{"formula": "tetragonal CaZrP", "sg": "#129", "xc": "PBEsol", "room-temperature resistivity [μΩ cm]": 20.3}